Computed values

bare Ru(0001), surface Ru atom (bonded to H and 9 Ru; level with the adsorbate-free surface's top heavy atom) beside intact adsorbed Hf(OiPr)4, coverage 0.63 per nm²; r2SCAN ΔSCF on r2SCAN+rVV10 geometries (remark: its lab check passed, but had no case like this); Ru 3d5/2 core-level binding energy (CLBE, Fermi-level reference, aligned to one measured peak) 279.64 eV; ΔE_B(Ru 3d5/2) relative to the substrate line -0.36 eV; initial-state contribution to the substrate-referenced ruthenium 3d5/2 binding-energy shift -0.30 eV; screening component of the substrate-referenced ruthenium 3d5/2 binding-energy shift -0.06 eV